Simulation summary

| Formula | Symmetry | System | Theory | DC dielectric constant specified in the AMSET settings | Polar phonon effective energy ħω_eff [meV] |
|---|---|---|---|---|---|
| Tl$_{2}$SrPbSi$_{2}$Te$_{6}$ | No. 163 | temperature: 600, bands: hse06, carriers: electrons, doping: 19 | phonons at Γ and the response to a field (r2SCAN+rVV10) | 17.7 | 12 |
| InGaTe2 | R3m | temperature: 600, bands: hse06, carriers: electrons, doping: 19 | phonons at Γ and the response to a field (r2SCAN+rVV10) | 10.8 | 22 |
| tungsten diselenide | No. 194 | temperature: 600, bands: hse06, carriers: holes, doping: 19 | phonons at Γ and the response to a field (r2SCAN+rVV10) | 11.8 | 33 |
| CdGa$_{4}$Sb$_{4}$Se | No. 160 | - | phonons at Γ and the response to a field (r2SCAN+rVV10) | 15.1 | 24 |
| B1 strontium telluride | - | - | phonons at Γ and the response to a field (r2SCAN+rVV10) | 10.2 | 21 |
| Ag2MgSnTe4 | I-4 | temperature: 300, bands: hse06, carriers: holes, doping: 19 | phonons at Γ and the response to a field (r2SCAN) | 11.5 | 20 |
| rock-salt ScN | Fm-3m | - | phonons at Γ and the response to a field (r2SCAN) | 50.0 | 81 |
| AgCuSc$_{2}$Te$_{4}$ | No. 160 | temperature: 900, bands: hse06, carriers: electrons, doping: 19 | phonons at Γ and the response to a field (r2SCAN) | 20.2 | 25 |
| tin telluride | No. 62 | temperature: 300, bands: hse06, carriers: holes, doping: 19 | phonons at Γ and the response to a field (r2SCAN+rVV10) | 38.1 | 17 |
| ordered Sn$_{0.5}$Ge$_{0.5}$Te | No. 160 | temperature: 600, bands: hse06, carriers: electrons, doping: 19 | phonons at Γ and the response to a field (r2SCAN) | 24.3 | 20 |
| AcAs | Fm-3m | temperature: 600, bands: hse06, carriers: electrons, doping: 19 | phonons at Γ and the response to a field (r2SCAN+rVV10) | 39.7 | 22 |
| CsGaSb4 | Pnma | temperature: 600, bands: hse06, carriers: electrons, doping: 19 | phonons at Γ and the response to a field (r2SCAN+rVV10) | 11.9 | 12 |
| CuTeCl5 | C2 | temperature: 300, bands: hse06, carriers: electrons, doping: 19 | phonons at Γ and the response to a field (r2SCAN+U+rVV10) | 9.7 | 28 |
| Ga2Te5 | P4/nnc | temperature: 600, bands: hse06, carriers: holes, doping: 19 | phonons at Γ and the response to a field (r2SCAN+rVV10) | 24.0 | 16 |
| KNaAl2Bi2Sb6 | Pmn21 | temperature: 600, bands: hse06, carriers: electrons, doping: 19 | phonons at Γ and the response to a field (r2SCAN+rVV10) | 17.0 | 14 |